r²SCAN predicts that Fe4 Mn8 Y1 [Cm, no. 8] has a vibrational free energy at 50 K of 34 meV/atom, a vibrational free energy at 100 K of 32 meV/atom, a vibrational free energy at 200 K of 16 meV/atom, a vibrational free energy at 298 K of -10 meV/atom, a vibrational free energy at 600 K of -132 meV/atom and a vibrational free energy at 1000 K of -354 meV/atom.
r²SCAN gives O6 Pt1 Sr2 Y1 [P2_1/c, no. 14] a vibrational free energy at 50 K of 55 meV/atom, a vibrational free energy at 100 K of 53 meV/atom, a vibrational free energy at 200 K of 41 meV/atom, a vibrational free energy at 298 K of 20 meV/atom, a vibrational free energy at 600 K of -81 meV/atom and a vibrational free energy at 1000 K of -271 meV/atom.
r2SCAN+U predicts that GaZrMoO6 [P42nm] has a vibrational free energy at 50 K of 69 meV/atom, a vibrational free energy at 100 K of 67 meV/atom, a vibrational free energy at 200 K of 60 meV/atom, a vibrational free energy at 298 K of 44 meV/atom, a vibrational free energy at 600 K of -37 meV/atom and a vibrational free energy at 1000 K of -201 meV/atom.
r²SCAN predicts that C1 N1 [Pnnm, no. 58] has a vibrational free energy at 50 K of 166 meV/atom, a vibrational free energy at 100 K of 166 meV/atom, a vibrational free energy at 200 K of 165 meV/atom, a vibrational free energy at 298 K of 163 meV/atom, a vibrational free energy at 600 K of 137 meV/atom and a vibrational free energy at 1000 K of 63 meV/atom.
r2SCAN+U gives ordered Ba0.2Sr0.8FeO3 [P4/mmm, no. 123] a vibrational free energy at 50 K of 51 meV/atom, a vibrational free energy at 100 K of 50 meV/atom, a vibrational free energy at 200 K of 39 meV/atom, a vibrational free energy at 298 K of 20 meV/atom, a vibrational free energy at 600 K of -78 meV/atom and a vibrational free energy at 1000 K of -265 meV/atom.
r²SCAN predicts that Cu1 K1 Na1 O10 Si4 [P-1, no. 2] has a vibrational free energy at 50 K of 87 meV/atom, a vibrational free energy at 100 K of 86 meV/atom, a vibrational free energy at 200 K of 77 meV/atom, a vibrational free energy at 298 K of 61 meV/atom, a vibrational free energy at 600 K of -18 meV/atom and a vibrational free energy at 1000 K of -175 meV/atom.
r²SCAN predicts that Br1 K3 Mo2 O7 [P6_3/mmc, no. 194] has a vibrational free energy at 50 K of 54 meV/atom, a vibrational free energy at 100 K of 49 meV/atom, a vibrational free energy at 200 K of 30 meV/atom, a vibrational free energy at 298 K of 1 meV/atom, a vibrational free energy at 600 K of -124 meV/atom and a vibrational free energy at 1000 K of -345 meV/atom.
r²SCAN gives Nd1 Zn5 [P6/mmm, no. 191] a vibrational free energy at 50 K of 24 meV/atom, a vibrational free energy at 100 K of 19 meV/atom, a vibrational free energy at 200 K of -5 meV/atom, a vibrational free energy at 298 K of -40 meV/atom, a vibrational free energy at 600 K of -190 meV/atom and a vibrational free energy at 1000 K of -450 meV/atom.
r²SCAN predicts that Sr2Bi2O5 [P21/m] has a vibrational free energy at 50 K of 47 meV/atom, a vibrational free energy at 100 K of 43 meV/atom, a vibrational free energy at 200 K of 27 meV/atom, a vibrational free energy at 298 K of 1 meV/atom, a vibrational free energy at 600 K of -116 meV/atom and a vibrational free energy at 1000 K of -329 meV/atom.
r²SCAN predicts that PdP3O9 [P-1] has a vibrational free energy at 50 K of 98 meV/atom, a vibrational free energy at 100 K of 97 meV/atom, a vibrational free energy at 200 K of 90 meV/atom, a vibrational free energy at 298 K of 77 meV/atom, a vibrational free energy at 600 K of 8 meV/atom and a vibrational free energy at 1000 K of -134 meV/atom.
r²SCAN predicts that rock-salt GaN [Fm-3m] has a vibrational free energy at 50 K of 62 meV/atom, a vibrational free energy at 100 K of 61 meV/atom, a vibrational free energy at 200 K of 53 meV/atom, a vibrational free energy at 298 K of 36 meV/atom, a vibrational free energy at 600 K of -50 meV/atom and a vibrational free energy at 1000 K of -222 meV/atom.
r²SCAN predicts that SrPd(PO4)2 [C2/c] has a vibrational free energy at 50 K of 89 meV/atom, a vibrational free energy at 100 K of 88 meV/atom, a vibrational free energy at 200 K of 80 meV/atom, a vibrational free energy at 298 K of 66 meV/atom, a vibrational free energy at 600 K of -9 meV/atom and a vibrational free energy at 1000 K of -160 meV/atom.
r²SCAN gives Ba4Ir2O9 [P-3m1] a vibrational free energy at 50 K of 50 meV/atom, a vibrational free energy at 100 K of 47 meV/atom, a vibrational free energy at 200 K of 32 meV/atom, a vibrational free energy at 298 K of 8 meV/atom, a vibrational free energy at 600 K of -103 meV/atom and a vibrational free energy at 1000 K of -309 meV/atom.
r²SCAN predicts that RbIO4 [I41/a] has a vibrational free energy at 50 K of 58 meV/atom, a vibrational free energy at 100 K of 54 meV/atom, a vibrational free energy at 200 K of 36 meV/atom, a vibrational free energy at 298 K of 9 meV/atom, a vibrational free energy at 600 K of -109 meV/atom and a vibrational free energy at 1000 K of -321 meV/atom.
r²SCAN predicts that Al1 O6 Ru1 Sr1 [P312, no. 149] has a vibrational free energy at 50 K of 70 meV/atom, a vibrational free energy at 100 K of 68 meV/atom, a vibrational free energy at 200 K of 59 meV/atom, a vibrational free energy at 298 K of 42 meV/atom, a vibrational free energy at 600 K of -43 meV/atom and a vibrational free energy at 1000 K of -211 meV/atom.
r2SCAN+rVV10 gives In4 Mn1 S8 Zn1 [Cm, no. 8] a vibrational free energy at 50 K of 36 meV/atom, a vibrational free energy at 100 K of 32 meV/atom, a vibrational free energy at 200 K of 13 meV/atom, a vibrational free energy at 298 K of -15 meV/atom, a vibrational free energy at 600 K of -145 meV/atom and a vibrational free energy at 1000 K of -375 meV/atom.